Within HISS, single hydrogen atom at an oxygen vacancy site in amorphous In-Ga-Zn oxide, cation ratio In:Ga:Zn = 1:2:1 (mean over sites) (remark: a learned potential made the glass; not checked against measurements; some of its traps are shallow in r2SCAN, and may ionise in a larger cell) is found to have a transition level ε(+/-) measured down from the CBM of -0.26 eV and a (+1/-1) charge transition level below the conduction band minimum, after any downhill hop in each charge state of -0.36 eV.

Within r2SCAN-D4/SMD//B3LYP-D4, the aqueous cleavage of the Si-O bond of Si(OH)3-OB(OH)2 (a cluster model of borosilicate glass) by HF with H3O⁺ (3 further explicit waters, etchant at 1 mol/L, its parts already together, an alternative to the lowest path found, associative path) (remark: this method missed its lab check) is found to have a Δ‡G at 25 °C (greatest increase from the reactants or any preceding local minimum) of 54.0 kJ/mol.

Within HSE06 (partly with r2SCAN force constants) + T-matrix and Boltzmann transport, Ge at the P position in zincblende InP (charge -1, no free-carrier scattering) (remark: the same calculation in r2SCAN missed its lab check on dopants that give free carriers; the defect's scattering is probably a little low) is found to have a lattice thermal conductivity (LTC) with 1 × 10^17 defects/cm^3 at T = 300 K of 71.6 W m-1 K-1, a kL (300 K, defect conc. 1e18 cm⁻³) of 70.7 W m-1 K-1, a κ_lat(300 K) at a defect concentration of 1×10¹⁹ cm⁻³ of 63.8 W m-1 K-1, a κ_latt(300 K) at a defect concentration of 1×10²⁰ cm⁻³ of 41.3 W m-1 K-1 and a phonon thermal conductivity at 300 K and a defect density of 1 × 10²¹ cm⁻³ of 21.0 W m-1 K-1.

Sb at the As position in zincblende GaAs in F-43m, No. 216 (neutral, 1e20 defects/cm³) was studied in HSE06 (partly with r2SCAN force constants) + T-matrix and Boltzmann transport (remark: the same calculation in r2SCAN missed its lab check), where its LTC at 300 K with the defect modelled solely by its mass difference ΔM equals 40.3 W m-1 K-1 and its κL (300 K, defect IFC perturbation only) equals 43.8 W m-1 K-1.

An O atom (bonded to 2 Ga and 1 Zn; 2.84 Å from the defect) at an O vacancy (charge +2; the missing O was bonded to 2 In and 1 Ga; nearest metals In at 2.1 Å, In at 2.5 Å, Ga at 2.6 Å, Ga at 3.2 Å and Zn at 3.6 Å) in a-InGaZnO4 (low density, 5.53 g/cc) was studied in DFT (r2SCAN) (remark: such values missed their lab check; a learned potential made the glass; includes a lasting rearrangement of the glass), where its C_Q(¹⁷O) equals 3.86 MHz and its electric field gradient asymmetry parameter equals 0.44.

Within hybrid DFT (HSE06), chlorine substituting for oxygen in amorphous indium gallium zinc oxide (In:Ga:Zn = 1:1:2) (at an O site originally bonded to Zn at 1.93 Å, Zn at 2.01 Å, In at 2.08 Å, Zn at 2.11 Å, Fermi level at the conduction band minimum, against ½Cl2 and ½O2) (remark: a learned potential made the glass; not checked against measurements; one site in one model) is found to have a formation energy in charge state +1 of 1.31 eV.

an isolated pair of neutral Ar and Pt atoms (lowest electronic state found) was studied in scalar-relativistic r2SCAN, where its highest occupied one-electron energy level at an internuclear separation of 0.7 Å equals -3.40 eV, its highest occupied one-electron energy level at an internuclear separation of 0.8 Å equals -5.03 eV, its highest occupied one-electron energy level at an internuclear separation of 0.9 Å equals -6.60 eV, its highest occupied one-electron energy level at an internuclear separation of 1 Å equals -6.59 eV, its highest occupied one-electron energy level at an internuclear separation of 1.1 Å equals -6.20 eV and its highest occupied one-electron energy level at an internuclear separation of 1.2 Å equals -5.97 eV.

the breakup of surface-bound SiHN(CH3)2 into surface-bound SiN(CH3)2 and H fragments on (021)-oriented, Si-terminated C49 TiSi2 (crystal axes chosen so that a < c < b) was studied in optB88-vdW//rev-vdW-DF2 (remark: not checked against measurements), where its energy of reaction with all species adsorbed separately equals -0.27 eV.

Within LAK on r2SCAN geometries, an In atom (bonded to 5 O at 2.04 to 2.35 Å) in amorphous In-Ga-Zn oxide (In:Ga:Zn = 2:2:1) (defect-free, quenched sample 6) (remark: such values missed their lab check, which had only other elements; a learned potential made the glass) is found to have a ¹¹⁵In quadrupole coupling C_Q (eQV_zz/h) of -335 MHz.

La4B4Cl5 in C2/m (r2SCAN structure, axes b < c < a) was studied in PBEsol + Boltzmann transport with a constant relaxation time (remark: the same calculation in r2SCAN missed its lab check on Hall coefficients for a constant mean free path; may not be converged; so anisotropic that a polycrystal's value can lie far from the mean; numerically unsure, as it hardly conducts in one direction), where its orientation-averaged normal Hall coefficient at 295 K (low field, negative for n-type conduction) equals 69.7 ×10⁻¹⁰ m³/C.

Within DFT (r2SCAN), the 17 O atoms (those within 4 Å of the defect) at an O vacancy holding two H (charge 0; as two H on metals; the missing O was bonded to 3 In and 1 Zn; nearest metals Zn at 2.1 Å, In at 2.2 Å, In at 2.3 Å, In at 2.5 Å and Zn at 3.1 Å) in amorphous phase of In-Ga-Zn-O with 4:2:3 cation stoichiometry (remark: not checked against measurements; a learned potential made the glass) is found to have a mean initial-state chemical shift in O 1s binding energy with respect to the same sites in the defect-free host of 0.08 eV.

Within B2GP-PLYP-D3(BJ)//ωB97X-D3(BJ), the gas-phase dissociation MnMe(CO) → MnMe + CO (remark: not checked against measurements; spin-contaminated; a structure keeps a stray imaginary mode; a ground state's spin is unsure) is found to have a D_0 of 0.48 eV.

Within r2SCAN+rVV10, one Ni atom on free-standing monolayer h-BN with a single B vacancy, at 4% biaxial tension (where it lands) is found to have a Bader charge on the Ni atom of 1.07 e, a local magnetic moment on the Ni atom from Hirshfeld partitioning of 0.76 Bohr magnetons, a net spin magnetization of 1 Bohr magnetons and a r_min(Ni–N) of 1.79 Å.

An O atom (bonded to 1 In and 2 Ga at 1.82 to 2.08 Å) in amorphous ternary oxide containing indium and gallium in a mole ratio of 3 to 1 (defect-free, quenched sample 4) was studied in DFT (r2SCAN) (remark: such values missed their lab check; a learned potential made the glass), where its C_Q(¹⁷O) equals 5.06 MHz and its electric field gradient asymmetry parameter equals 0.32.

the reaction CHNH2* → CHNH* + H* on Si/Ti-terminated Ti5Si3(0001) was studied in harmonic transition-state theory on optB88-vdW//rev-vdW-DF2 (remark: the same calculation in rev-vdW-DF2 missed its lab check on barriers; the program warned about an electronic state), where its log10 k_fwd (s⁻¹) at 200 °C equals 1.9, its log10 k_fwd (s⁻¹) at 300 °C equals 3.8, its log10 k_fwd (s⁻¹) at 400 °C equals 5.2 and its log10(k_rev/s⁻¹) at 300 °C, per site at unit coverages equals -12.1.

Interstitial H next to interstitial O in HfZrO4 in Pc (polar orthorhombic phase, Hf and Zr in alternate (001) planes, charge -3) was studied in DFT (r2SCAN) (remark: such values missed their lab check, which had only other elements; the frozen core may make Hf's shifts 10 to 20% too large), where its initial-state Hf 4f core-level binding energy shift relative to the pristine crystal for an atom 2.6 Å from the defect center equals -0.69 eV and its initial-state Hf 4f core-level binding energy shift relative to the pristine crystal for an atom 2.8 Å from the defect center equals -0.23 eV.